* D03 triiron aluminide, (111) in-plane biaxial strain of -1%: DFT-LDA DOS near E_F (about ±0.2 eV) 1.237 states/eV per atom, average Fermi velocity 1.545 10⁵ m/s, spin polarization ratio near the Fermi energy 50.32 %, maximum local spin moment 2.120 μB [observed: unstrained Fe3Al (D03, Fm-3m): ordered moment 2.14 μB (for Fe, the other Fe site, not Fe1)]
* Ti3Rh6SnGe2 (Immm): r²SCAN+SOC DOS near E_F (about ±0.4 eV) 0.486 states/eV per atom
* tetragonal CoAu5 (P4/mmm, #123): DFT (PBEsol) (remark: without LO-TO splitting) top zone-centre optical mode 212 1/cm
* nevskite (bismuth monoselenide), uniaxial strain ε = -0.75% along [1-100]: GFN1-xTB (tight binding) energy relative to the unstrained structure 0.245 meV per atom, uniaxial stress σ (positive in tension) -0.390 GPa
* tetragonal VMoNi8 (P4/m, #83): DFT (PBEsol) elastic stiffness constant C33 328.6 GPa, elastic stiffness constant C44 147.0 GPa, Poisson's ratio (Hill) 0.320, polycrystalline longitudinal sound velocity 6.388 km s⁻¹, aggregate shear-wave velocity V_S 3.289 km s⁻¹, elastic-constant Debye temperature T_D 493.6 K
* monoclinic Ag3Rh3Ir6Al4 (Cm, #8): HSE06 hybrid DFT DOS near E_F (about ±0.4 eV) 0.575 states/eV per atom
* tetragonal Hf2Ti2BiSb (I4mm, #107): r2SCAN meta-GGA volume 21 Å3/atom
* tetragonal Na2MnSnTe4 (P-4, #81): r2SCAN meta-GGA (remark: doubtful: it relaxed to a cell whose proportions differ from the given one's by over 8%) E_onset (α = 10 μm⁻¹) 1.812 eV, reflectance R at λ = 589 nm 24.10 %, index of refraction at 589 nm 2.804, extinction coefficient at 589 nm 0.554, index of refraction at 193 nm 1.632, extinction coefficient at 193 nm 1.906
* tetragonal NbIr2Al3 (P4/mmm, #123): r2SCAN meta-GGA bulk modulus B_0 206 GPa
* TiPdGe (Pnma), +1% uniaxial strain along [001]: DFT-LDA (remark: doubtful: the average over energy may be far from the value at the Fermi level itself, and can even change the other way) DOS near E_F (about ±0.4 eV) 0.503 states/eV per atom
* orthorhombic Sc2PSe (Pmmn, #59): r2SCAN meta-GGA volume 20 Å3/atom
* tetragonal Zn2GaPN4 (I-4, #82): DFT (PBEsol) ε_s 10